Computed values

compound & case & theory & remark & result \\
\hline
the gas-phase ligand exchange Al(CH3)2Cl + SiH2Cl2 → Al(CH3)Cl2 + SiH2ClCH3 & - & transition-state theory with Eckart tunneling on CCSD(T)//ωB97X-D3(BJ) & not checked against measurements & log10 of the high-pressure-limit rate constant (cm³ molecule⁻¹ s⁻¹) at 100 °C -27.6; log10 of the high-pressure-limit rate constant (cm³ molecule⁻¹ s⁻¹) at 200 °C -25.1; log10 of the high-pressure-limit rate constant (cm³ molecule⁻¹ s⁻¹) at 300 °C -23.3; log10 of the high-pressure-limit rate constant (cm³ molecule⁻¹ s⁻¹) at 400 °C -22.1 \\
gas-phase silylation RuCp2 + SiH4 → Ru(SiH3)Cp + CpH & - & transition-state theory with Eckart tunneling on ωB97M-V//ωB97X-D3(BJ) & not checked against measurements; in ωB97M-V at 300 °C it's limited by the products' separation, so only an upper bound & log10 of the high-pressure-limit rate constant (cm³ molecule⁻¹ s⁻¹) at 100 °C -51.5; log10 of the high-pressure-limit rate constant (cm³ molecule⁻¹ s⁻¹) at 200 °C -41.7; log10 of the high-pressure-limit rate constant (cm³ molecule⁻¹ s⁻¹) at 300 °C -35.3; log10 of the high-pressure-limit rate constant (cm³ molecule⁻¹ s⁻¹) at 400 °C -30.9 \\
reaction VOCl₃(g) + Si₂H₆(g) → VO(SiH₃)Cl₂(g) + SiH₃Cl(g) & - & transition-state theory with Eckart tunneling on PBE0-D3(BJ)//ωB97X-D3(BJ) & not checked against measurements & log10 of the high-pressure-limit rate constant (cm³ molecule⁻¹ s⁻¹) at 100 °C -33.8; log10 of the high-pressure-limit rate constant (cm³ molecule⁻¹ s⁻¹) at 200 °C -29.7; log10 of the high-pressure-limit rate constant (cm³ molecule⁻¹ s⁻¹) at 300 °C -27.0; log10 of the high-pressure-limit rate constant (cm³ molecule⁻¹ s⁻¹) at 400 °C -25.1 \\
gas-phase silylation Ir(acac)(CO)2 + SiH4 → Ir(SiH3)(CO)2 + Hacac & Hacac: acetylacetone (enol), acac: acetylacetonate & transition-state theory with Eckart tunneling on r2SCAN-D4//ωB97X-D3(BJ) & not checked against measurements & log10 of the high-pressure-limit rate constant (cm³ molecule⁻¹ s⁻¹) at 100 °C -26.8; log10 of the high-pressure-limit rate constant (cm³ molecule⁻¹ s⁻¹) at 200 °C -23.7; log10 of the high-pressure-limit rate constant (cm³ molecule⁻¹ s⁻¹) at 300 °C -21.7; log10 of the high-pressure-limit rate constant (cm³ molecule⁻¹ s⁻¹) at 400 °C -20.2 \\
gas-phase reaction MoO2Br2 + Si(NH2)4 → MoO2(NHSi(NH2)3)Br + HBr & second reactant: a molecular model of an amino group; surface modeled: silicon nitride & transition-state theory with Eckart tunneling on r2SCAN-D4//ωB97X-D3(BJ) & not checked against measurements; the pair has a much lower bound form, so the molecule may stay on the site instead; another of the model's groups binds in the highest saddle, which may lie too low & log10 of the high-pressure-limit rate constant (cm³ molecule⁻¹ s⁻¹) at 100 °C -14.3; log10 of the high-pressure-limit rate constant (cm³ molecule⁻¹ s⁻¹) at 200 °C -14.6; log10 of the high-pressure-limit rate constant (cm³ molecule⁻¹ s⁻¹) at 300 °C -14.8; log10 of the high-pressure-limit rate constant (cm³ molecule⁻¹ s⁻¹) at 400 °C -15.0 \\
gas-phase abstraction Ru(C2H5)Cp(CO)2 + CH3 → Ru(CH3CH)Cp(CO)2 + CH4 & - & transition-state theory with Eckart tunneling on ωB97M-V//ωB97X-D3(BJ) & not checked against measurements & log10 of the high-pressure-limit rate constant (cm³ molecule⁻¹ s⁻¹) at 100 °C -17.6; log10 of the high-pressure-limit rate constant (cm³ molecule⁻¹ s⁻¹) at 200 °C -16.8; log10 of the high-pressure-limit rate constant (cm³ molecule⁻¹ s⁻¹) at 300 °C -16.2; log10 of the high-pressure-limit rate constant (cm³ molecule⁻¹ s⁻¹) at 400 °C -15.7 \\
RhCl(PF₃)₂ + CH₄ → RhH(CH₃)Cl(PF₃)₂ (gas phase, oxidative addition) & - & transition-state theory with Eckart tunneling on ωB97M-V//ωB97X-D3(BJ) & this method missed its lab check on rates; part of the path wasn't followed, so the barrier may be higher; may be far slower at low pressure & log10 of the high-pressure-limit rate constant (cm³ molecule⁻¹ s⁻¹) at 100 °C -20.9; log10 of the high-pressure-limit rate constant (cm³ molecule⁻¹ s⁻¹) at 200 °C -19.2; log10 of the high-pressure-limit rate constant (cm³ molecule⁻¹ s⁻¹) at 300 °C -18.1; log10 of the high-pressure-limit rate constant (cm³ molecule⁻¹ s⁻¹) at 400 °C -17.2 \\
reaction TaF₅(g) + Si₂H₆(g) → Ta(SiH₃)F₄(g) + SiH₃F(g) & - & transition-state theory with Eckart tunneling on CCSD(T)//ωB97X-D3(BJ) & not checked against measurements; its basis overbinds saddles with such heavy atoms, so the barrier is probably too low & log10 of the high-pressure-limit rate constant (cm³ molecule⁻¹ s⁻¹) at 100 °C -30.3; log10 of the high-pressure-limit rate constant (cm³ molecule⁻¹ s⁻¹) at 200 °C -27.0; log10 of the high-pressure-limit rate constant (cm³ molecule⁻¹ s⁻¹) at 300 °C -24.8; log10 of the high-pressure-limit rate constant (cm³ molecule⁻¹ s⁻¹) at 400 °C -23.2 \\
reaction SnCl₄(g) + SiH₄(g) → Sn(SiH₃)Cl₃(g) + HCl(g) & - & transition-state theory with Eckart tunneling on PW6B95-D3(BJ)//ωB97X-D3(BJ) & not checked against measurements & log10 of the high-pressure-limit rate constant (cm³ molecule⁻¹ s⁻¹) at 100 °C -38.8; log10 of the high-pressure-limit rate constant (cm³ molecule⁻¹ s⁻¹) at 200 °C -33.2; log10 of the high-pressure-limit rate constant (cm³ molecule⁻¹ s⁻¹) at 300 °C -29.5; log10 of the high-pressure-limit rate constant (cm³ molecule⁻¹ s⁻¹) at 400 °C -26.9 \\
the gas-phase abstraction SiH4 + H → SiH3 + H2 & - & transition-state theory with Eckart tunneling on PBE0-D3(BJ)//ωB97X-D3(BJ) & - & log10 of the high-pressure-limit rate constant (cm³ molecule⁻¹ s⁻¹) at 100 °C -10.3; log10 of the high-pressure-limit rate constant (cm³ molecule⁻¹ s⁻¹) at 200 °C -10.2; log10 of the high-pressure-limit rate constant (cm³ molecule⁻¹ s⁻¹) at 300 °C -10.1; log10 of the high-pressure-limit rate constant (cm³ molecule⁻¹ s⁻¹) at 400 °C -10.0 \\
reaction GaF₃(g) + Si₂H₆(g) → Ga(SiH₃)F₂(g) + SiH₃F(g) & - & transition-state theory with Eckart tunneling on PBE0-D3(BJ)//ωB97X-D3(BJ) & not checked against measurements & log10 of the high-pressure-limit rate constant (cm³ molecule⁻¹ s⁻¹) at 100 °C -18.4; log10 of the high-pressure-limit rate constant (cm³ molecule⁻¹ s⁻¹) at 200 °C -17.5; log10 of the high-pressure-limit rate constant (cm³ molecule⁻¹ s⁻¹) at 300 °C -16.9; log10 of the high-pressure-limit rate constant (cm³ molecule⁻¹ s⁻¹) at 400 °C -16.4 \\
gas-phase reaction HfCl4 + cyclo[OSiH2OSiH2] → Hf(OSiH2OSiH2Cl)Cl3 & second reactant: a molecular model of a siloxane ring of two Si; surface modeled: silica & transition-state theory with Eckart tunneling on PW6B95-D3(BJ)//ωB97X-D3(BJ) & not checked against measurements; overstated, as the saddle lies below the reactants & log10 of the high-pressure-limit rate constant (cm³ molecule⁻¹ s⁻¹) at 100 °C -9.6; log10 of the high-pressure-limit rate constant (cm³ molecule⁻¹ s⁻¹) at 200 °C -9.7; log10 of the high-pressure-limit rate constant (cm³ molecule⁻¹ s⁻¹) at 300 °C -10.0; log10 of the high-pressure-limit rate constant (cm³ molecule⁻¹ s⁻¹) at 400 °C -10.5 \\
RhCl(CO) + N₂H₄ → Rh(NH₂)₂Cl(CO) (gas phase, oxidative addition) & - & transition-state theory with Eckart tunneling on ωB97M-V//ωB97X-D3(BJ) & this method missed its lab check on rates; part of the path wasn't followed, so the barrier may be higher; needs a change of spin, so may be far slower; a far lower saddle may exist; may be far slower at low pressure; another path may be far faster & decadic logarithm of the infinite-pressure rate coefficient in cm³ s⁻¹ molecule⁻¹ for the triplet route at 100 °C -23.7; decadic logarithm of the infinite-pressure rate coefficient in cm³ s⁻¹ molecule⁻¹ for the triplet route at 200 °C -21.6; decadic logarithm of the infinite-pressure rate coefficient in cm³ s⁻¹ molecule⁻¹ for the triplet route at 300 °C -20.1; decadic logarithm of the infinite-pressure rate coefficient in cm³ s⁻¹ molecule⁻¹ for the triplet route at 400 °C -19.0 \\
vapor-phase conversion of WCl₅ to W(CH₃N(CH₃)NH)Cl₄ by protonolysis with (CH₃)₂NNH₂ (byproduct HCl) & - & transition-state theory with Eckart tunneling on PBE0-D3(BJ)//ωB97X-D3(BJ) & the same calculation in ωB97M-V missed its lab check on rates; overstated, as the saddle lies below the reactants; strong spin-orbit coupling is left out & log10 of the high-pressure-limit rate constant (cm³ molecule⁻¹ s⁻¹) at 100 °C -10.8; log10 of the high-pressure-limit rate constant (cm³ molecule⁻¹ s⁻¹) at 200 °C -11.8; log10 of the high-pressure-limit rate constant (cm³ molecule⁻¹ s⁻¹) at 300 °C -12.4; log10 of the high-pressure-limit rate constant (cm³ molecule⁻¹ s⁻¹) at 400 °C -12.7 \\
reaction PtCl₂(CO)₂(g) + Si₂H₆(g) → Pt(SiH₃)Cl(CO)₂(g) + SiH₃Cl(g) & - & transition-state theory with Eckart tunneling on PBE0-D3(BJ)//ωB97X-D3(BJ) & not checked against measurements; a far lower saddle may exist & log10 of the high-pressure-limit rate constant (cm³ molecule⁻¹ s⁻¹) at 100 °C -29.9; log10 of the high-pressure-limit rate constant (cm³ molecule⁻¹ s⁻¹) at 200 °C -26.7; log10 of the high-pressure-limit rate constant (cm³ molecule⁻¹ s⁻¹) at 300 °C -24.5; log10 of the high-pressure-limit rate constant (cm³ molecule⁻¹ s⁻¹) at 400 °C -23.0 \\
oxidative addition reaction Ru(dmbd)(CO)₂ + CH₄ → RuH(dmbd)(CH₃)(CO)₂ in the gas phase & dmbd: 2,3-dimethylbutadiene & transition-state theory with Eckart tunneling on r2SCAN-D4//ωB97X-D3(BJ) & the same calculation in ωB97M-V missed its lab check on rates; may be far slower at low pressure & log10 of the high-pressure-limit rate constant (cm³ molecule⁻¹ s⁻¹) at 100 °C -21.8; log10 of the high-pressure-limit rate constant (cm³ molecule⁻¹ s⁻¹) at 200 °C -20.1; log10 of the high-pressure-limit rate constant (cm³ molecule⁻¹ s⁻¹) at 300 °C -18.8; log10 of the high-pressure-limit rate constant (cm³ molecule⁻¹ s⁻¹) at 400 °C -17.9 \\
SiF₄ + AlH₃ → SiHF₃ + AlH₂F (gas-phase ligand exchange) & - & transition-state theory with Eckart tunneling on PW6B95-D3(BJ)//ωB97X-D3(BJ) & not checked against measurements; overstated, as the saddle lies below the reactants & log10 of the high-pressure-limit rate constant (cm³ molecule⁻¹ s⁻¹) at 100 °C -11.6; log10 of the high-pressure-limit rate constant (cm³ molecule⁻¹ s⁻¹) at 200 °C -11.8; log10 of the high-pressure-limit rate constant (cm³ molecule⁻¹ s⁻¹) at 300 °C -12.0; log10 of the high-pressure-limit rate constant (cm³ molecule⁻¹ s⁻¹) at 400 °C -12.0 \\
gas-phase reaction Mo(CO)5 + B(OH)(OSiH3)2 → MoH(OB(OSiH3)2)(CO)5 & second reactant: a molecular model of boron's hydroxyl; surface modeled: silica & transition-state theory with Eckart tunneling on r2SCAN-D4//ωB97X-D3(BJ) & not checked against measurements & log10 of the high-pressure-limit rate constant (cm³ molecule⁻¹ s⁻¹) at 100 °C -25.3; log10 of the high-pressure-limit rate constant (cm³ molecule⁻¹ s⁻¹) at 200 °C -23.3; log10 of the high-pressure-limit rate constant (cm³ molecule⁻¹ s⁻¹) at 300 °C -21.9; log10 of the high-pressure-limit rate constant (cm³ molecule⁻¹ s⁻¹) at 400 °C -20.9 \\
MoI₄ + SiH₂Cl₂ → MoClI₃ + SiH₂ClI (gas-phase ligand exchange) & - & transition-state theory with Eckart tunneling on PBE0-D3(BJ)//ωB97X-D3(BJ) & not checked against measurements & log10 of the high-pressure-limit rate constant (cm³ molecule⁻¹ s⁻¹) at 100 °C -25.1; log10 of the high-pressure-limit rate constant (cm³ molecule⁻¹ s⁻¹) at 200 °C -22.9; log10 of the high-pressure-limit rate constant (cm³ molecule⁻¹ s⁻¹) at 300 °C -21.4; log10 of the high-pressure-limit rate constant (cm³ molecule⁻¹ s⁻¹) at 400 °C -20.3 \\
the gas-phase ligand exchange Sn(CH3)4 + AlH3 → SnH(CH3)3 + AlH2(CH3) & - & transition-state theory with Eckart tunneling on PBE0-D3(BJ)//ωB97X-D3(BJ) & not checked against measurements & log10 of the high-pressure-limit rate constant (cm³ molecule⁻¹ s⁻¹) at 100 °C -15.4; log10 of the high-pressure-limit rate constant (cm³ molecule⁻¹ s⁻¹) at 200 °C -15.0; log10 of the high-pressure-limit rate constant (cm³ molecule⁻¹ s⁻¹) at 300 °C -14.6; log10 of the high-pressure-limit rate constant (cm³ molecule⁻¹ s⁻¹) at 400 °C -14.4 \\
gas-phase ligand-exchange reaction Ga(CH₃)₃ + SiH₃N(CH₃)₂ → Ga(N(CH₃)₂)(CH₃)₂ + SiH₃CH₃ & - & transition-state theory with Eckart tunneling on PW6B95-D3(BJ)//ωB97X-D3(BJ) & not checked against measurements & log10 of the high-pressure-limit rate constant (cm³ molecule⁻¹ s⁻¹) at 100 °C -24.3; log10 of the high-pressure-limit rate constant (cm³ molecule⁻¹ s⁻¹) at 200 °C -22.6; log10 of the high-pressure-limit rate constant (cm³ molecule⁻¹ s⁻¹) at 300 °C -21.4; log10 of the high-pressure-limit rate constant (cm³ molecule⁻¹ s⁻¹) at 400 °C -20.5 \\
gas-phase reaction Ru(chd)(CO)2 + Si(OH)(NH2)3 → RuH(OSi(NH2)3)(chd)(CO)2 & second reactant: a molecular model of a silanol on nitride; surface modeled: silicon nitride; chd: 1,3-cyclohexadiene & transition-state theory with Eckart tunneling on PBE0-D3(BJ)//ωB97X-D3(BJ) & not checked against measurements; part of the path wasn't followed, so the barrier may be higher & log10 of the high-pressure-limit rate constant (cm³ molecule⁻¹ s⁻¹) at 100 °C -28.1; log10 of the high-pressure-limit rate constant (cm³ molecule⁻¹ s⁻¹) at 200 °C -25.7; log10 of the high-pressure-limit rate constant (cm³ molecule⁻¹ s⁻¹) at 300 °C -24.0; log10 of the high-pressure-limit rate constant (cm³ molecule⁻¹ s⁻¹) at 400 °C -22.9 \\
Co(CO)₃ + N₂H₄ → Co(NH₂)₂(CO)₃ (gas phase, oxidative addition) & - & transition-state theory with Eckart tunneling on ωB97M-V//ωB97X-D3(BJ) & this method missed its lab check on rates; may be far slower at low pressure & log10 of the high-pressure-limit rate constant (cm³ molecule⁻¹ s⁻¹) at 100 °C -26.9; log10 of the high-pressure-limit rate constant (cm³ molecule⁻¹ s⁻¹) at 200 °C -24.9; log10 of the high-pressure-limit rate constant (cm³ molecule⁻¹ s⁻¹) at 300 °C -23.2; log10 of the high-pressure-limit rate constant (cm³ molecule⁻¹ s⁻¹) at 400 °C -21.9 \\
gas-phase protolysis SiH3N(CH3)2 + N2H4 → SiH2(N(CH3)2)(NHNH2) + H2 & - & transition-state theory with Eckart tunneling on PW6B95-D3(BJ)//ωB97X-D3(BJ) & the same calculation in ωB97M-V missed its lab check on rates & log10 of the high-pressure-limit rate constant (cm³ molecule⁻¹ s⁻¹) at 100 °C -32.7; log10 of the high-pressure-limit rate constant (cm³ molecule⁻¹ s⁻¹) at 200 °C -29.1; log10 of the high-pressure-limit rate constant (cm³ molecule⁻¹ s⁻¹) at 300 °C -26.6; log10 of the high-pressure-limit rate constant (cm³ molecule⁻¹ s⁻¹) at 400 °C -24.8 \\